{"compound": "monoclinic MoO₂(101̄) contact to InAs(110)", "method": "r²SCAN+rVV10 with HSE06 band edges", "remark": "this method failed a lab check: a barrier's change between two metals on one substrate", "electron barrier [eV]": -0.326, "hole barrier [eV]": 0.617}
{"compound": "Ta(110) contact to Li₃N(101̄0)", "method": "r²SCAN+rVV10 with HSE06 band edges", "remark": "this method failed a lab check: a barrier's change between two metals on one substrate", "electron barrier [eV]": -0.0255, "hole barrier [eV]": 2.03}
{"compound": "monolayer α-In2Se3 (tetrahedral In down) on Pt(110)", "method": "r²SCAN+rVV10 with HSE06 band edges", "remark": "the sheet didn't stay whole; this method failed a lab check: a barrier's change between two contacts, against spectra", "electron barrier [eV]": 0.114, "hole barrier [eV]": 1.42}
{"compound": "Pnma Pt3Ge2(100) on Fm-3m CaF2(111)", "method": "r²SCAN+rVV10 with HSE06 band edges", "remark": "this method failed a lab check: a barrier's change between two metals on one substrate", "electron barrier [eV]": 4.07, "hole barrier [eV]": 5.42}